According to PBEsol ΔSCF on r²SCAN+rVV10 geometries, a surface Rh atom (bonded to 9 Rh, and to N of the adsorbate; 0.1 Å above the adsorbate-free surface's top heavy atom; one of 3 alike) beside intact adsorbed NO on clean Rh(111) surface (1.01 nm⁻² coverage) has a core-level Rh 3d5/2 binding energy (from the Fermi level, calibrated to one measured line) of 306.98 eV and a core-level Rh 3d5/2 binding-energy shift (relative to the substrate's own line) of -0.23 eV.